First-principles data

Formula; Theory; Result
S-for-Si substitution in layer 1 of a-Ti₀.₃₃Si₀.₆₇/Si interface sample 3 (site 2, NN: 1 Ti + 4 Si); r2SCAN (VASP, relaxed); "bulk-to-site segregation energy -1.97 eV; electron SBH shift -0.373 eV; change in volume relative to the undoped structure -2.34 Å3"
carbon dopant replacing silicon at site 1 of plane 1, next to 1 Ti, 1 Ge and 3 Si atoms, at the interface between Si₀.₅Ge₀.₅ and amorphous Ti₀.₅₀(Si,Ge)0.50 (sample 17); r2SCAN (VASP, relaxed); "bulk-to-site segregation energy -0.474 eV; electron SBH shift 0.218 eV; change in volume relative to the undoped structure -16.4 Å3"
a-Ni₀.₅₀Si₀.₅₀/Si interface model 1 with Sb_Si in plane 3 (site 1, 4 Si in the first shell); HSE06 (our DFT code, unrelaxed); "bulk-to-site segregation energy -0.543 eV; electron SBH shift -0.731 eV"
substitutional S at the Ge site with 5 Ti and 1 Ge neighbours (site 1) on the amorphous side of the a-Ti₀.₅₀(Si,Ge)0.50/Si₀.₅Ge₀.₅ interface (wide sample 3); PET-MAD (a learned potential, unrelaxed); bulk-to-site segregation energy -2.73 eV
Se-doped a-Ti₀.₅₀Si₀.₅₀/Si contact (wide-cell sample 1, dopant on Si site 1 in plane 3, with 4 Si neighbors); r2SCAN (VASP, relaxed); "bulk-to-site segregation energy -0.211 eV; electron SBH shift -0.171 eV; change in volume relative to the undoped structure -1.42 Å3"
tin dopant replacing silicon at film site 9, next to 7 Ti and 2 Si atoms, in sample 4 of an amorphous Ti₀.₆₂Si₀.₃₈ contact to silicon; PET-MAD (a learned potential, unrelaxed); bulk-to-site segregation energy 0.056 eV
P-for-Si substitution in layer 1 of a-Pt₀.₅₀Si₀.₅₀/Si interface sample 2 (site 1, NN: 2 Pt + 2 Si); r2SCAN (our DFT code, on VASP's structure); "bulk-to-site segregation energy -0.827 eV; electron SBH shift -0.137 eV"
sample 1 of the contact of amorphous Ti₀.₃₃(Si,Ge)0.67 on Si₀.₅Ge₀.₅ with Ge replaced by B at plane 2, site 3 (1 Ge and 3 Si neighbours); HSE06 + spin-orbit coupling; "bulk-to-site segregation energy -0.26 eV; electron SBH shift 0.557 eV"
In-for-Si substitution in layer 1 of a-Ti₀.₅₀Si₀.₅₀/Si interface sample 10 (site 1, NN: 1 Ti + 4 Si); HSE06 + spin-orbit coupling; "bulk-to-site segregation energy -1.02 eV; electron SBH shift 0.0749 eV"
sample 7 of the contact of amorphous Ti₀.₅₀(Si,Ge)0.50 on Si₀.₅Ge₀.₅ with Ge replaced by In at plane 1, site 3 (2 Ge and 2 Si neighbours); r2SCAN (VASP, relaxed, force limit: 0.01, spin orbit: False); "bulk-to-site segregation energy -1.12 eV; electron SBH shift 0.380 eV; change in volume relative to the undoped structure 5.10 Å3"
sample 2 of the contact of amorphous Ti₀.₅₀(Si,Ge)0.50 on Si₀.₅Ge₀.₅ with Ge replaced by Sb at plane 5, site 4 (2 Ge and 2 Si neighbours); PET-MAD (a learned potential, unrelaxed); bulk-to-site segregation energy 0.00697 eV
a-Ti₀.₅₀Si₀.₅₀/Si interface model 1 with Ga_Si in plane 3 (site 2, 4 Si in the first shell); r2SCAN (VASP, relaxed); "bulk-to-site segregation energy -0.548 eV; electron SBH shift 0.353 eV; change in volume relative to the undoped structure -0.325 Å3"
a-Hf₀.₅₀Si₀.₅₀/Si interface model 3 with B_Si in plane 3 (site 1, 4 Si in the first shell); r2SCAN (VASP, relaxed, spin orbit: False); "bulk-to-site segregation energy -1.02 eV; electron SBH shift 0.339 eV; change in volume relative to the undoped structure -15.2 Å3"
Se_Ge on the film side of the a-Ti₀.₅₀(Si,Ge)0.50/Si₀.₅Ge₀.₅ contact (wide sample 2, site 5, neighbors: 5 Ti + 1 Si); PET-MAD (a learned potential, unrelaxed); bulk-to-site segregation energy -2.55 eV
a-Ni₀.₅₀Si₀.₅₀/Si interface model 4 with Al_Si in plane 2 (site 3, 4 Si in the first shell); PET-MAD (a learned potential, unrelaxed); bulk-to-site segregation energy 0.158 eV
a-Pt₀.₅₀Si₀.₅₀/Si interface model 2 with Sn_Si in plane 2 (site 1, 4 Si in the first shell); HSE06 + spin-orbit coupling; "bulk-to-site segregation energy -0.0417 eV; electron SBH shift -0.114 eV"